crystal, symmetry, case, functional, remark, result
Tm2Ta2C3 (thulium tantalum carbide), C2/m, -, r2SCAN, -, ratio of the second-greatest to the greatest of the three principal plasma energies 0.70; share of sunlight that a flat surface absorbs 53 %; transmittance of daylight through a film 200 nm thick 0.00 %; plasmonic quality −ε1/ε2 at 555 nm 0.00; reflectance at 555 nm 43 %; contrast of the reflectance between polarisations at 555 nm 4 points
Na3Lu(PO4)2, C2/m, -, "r2SCAN0, of the electrons alone, at long wavelengths", -, birefringence 0.040; refractive index 1.569
tavorite-type V(PO4)F, -, -, r2SCAN+rVV10, -, "mean linear thermal expansion at 300 K in the full quasi-harmonic approximation by r2SCAN 5.9 10⁻⁶/K; share of the positive part of the expansion at 300 K that modes with a negative Grüneisen parameter cancel, by r2SCAN 4 %"
La3Cu4Ga4 intermetallic, Immm, -, r2SCAN, -, "resistivity at 300 K of a square wire 8 nm wide in r2SCAN, with any correction for spin-orbit coupling 76.0 μΩ cm; Drude lifetime of the electrons at 300 K in r2SCAN, with any correction for spin-orbit coupling 4.3 fs; phonon-limited resistivity at 77 K by Ziman's formula in r2SCAN, with any correction for spin-orbit coupling 17.57 μΩ cm; plasma energy in r2SCAN, with any correction for spin-orbit coupling 3.72 eV; rise of the phonon-limited resistivity with temperature at 300 K in r2SCAN, with any correction for spin-orbit coupling 0.343 % per K; ratio of the highest to the lowest resistivity by direction 2.04"
Fe3Ni5, Cmmm, -, r2SCAN, -, volume 11.0 Å³ per atom
ZnAl3 intermetallic, Pm-3m, (100) facet, r2SCAN, -, surface energy 1.01 J/m²
SbO2(OH), Fdd2, -, r2SCAN, -, shear modulus 64 GPa; Young's modulus 158 GPa
Tb2Cr2C3, C2/m, -, r2SCAN, -, volume 13.6 Å³ per atom
CaLa2In3, P4/mmm, -, r2SCAN, -, density 6.09 g/cm³; energy above competing phases 16 meV/atom; cohesive energy 3.48 eV/atom; states at Fermi level 0.74 per eV per atom
Ba3In3N5 (barium indium nitride), C2/c, -, HSE06, -, calculated band gap 1.69 eV
orthorhombic Bi2Se3, -, -, "a photodiode's simulation (drift-diffusion, with HSE06's gap and AMSET on r2SCAN's bands)", -, photodiode bandwidth 5.82 GHz; bandwidth-efficiency product 5.82 GHz; saturation current density 2661.7 A/cm²; quantum efficiency at 430 nm 100 %
MgNi4O8 (magnesium nickel oxide), R-3m, (0001) facet, r2SCAN+U, -, surface energy 1.10 J/m²
AlB2-type TaB2, P6/mmm, -, "Ziman's formula (on r2SCAN's electron-phonon coupling, with PBEsol's spin-orbit correction)", -, "rise of the phonon-limited resistivity with temperature at 300 K in r2SCAN, with any correction for spin-orbit coupling 0.405 % per K"
ordered AlAs0.5P0.5, I-42d, -, G0W0 with spin-orbit coupling, -, calculated band gap 2.46 eV
MgZn3Te4, P-43m, -, r2SCAN, -, energy of formation -0.68 eV per atom
Mn3Co4Si, R-3m, (01-18) surface, r2SCAN, -, surface energy 2.43 J/m²
Fe3Co4Ge (iron cobalt germanide), R-3m, (0001) facet, r2SCAN, -, work function 4.61 eV
TaSiAs, P4/nmm, -, r2SCAN, -, product of λ and the phonons' mean square energy 171.3 meV²; logarithmic mean energy of the phonons that couple in r2SCAN 18.9 meV
SiPN3(100) surface, P2_1, -, r2SCAN, -, surface energy 1.72 J/m²
Ag3Mo3O9(AsO4), R-3m, (10-11) facet, r2SCAN, -, ionization potential 6.70 eV
Li2SrPbO4 (lithium strontium lead oxide), I-42m, -, HSE06, -, calculated band gap 2.95 eV
InAsS3, Cmc21, -, HSEsol, -, energy of formation -0.39 eV per atom
KScO2 (potassium scandium oxide), R-3m, -, HSE06, -, calculated least direct gap 5.89 eV
Sr2Cu3O5 (strontium copper oxide), Cmmm, -, "r2SCAN+U with independent particles and r2SCAN+U's gap, where absorption reaches 1 per μm", "by direct transitions alone, 0.40 eV above the indirect gap", photon energy at which absorption reaches 1 per μm 1.59 eV